DFT results

WS3 [Pm-3m], +2.4% biaxial strain in the (111) plane, other dimensions held | GFN1-xTB (tight binding) | lowest optical-branch frequency at the BZ center (negative for an imaginary mode) -72.47 1/cm
SnTiCaSrO6 [Pmm2] | MACE-MPA-0 (machine-learned potential) | lowest optical-branch frequency at the BZ center (negative for an imaginary mode) -70.69 1/cm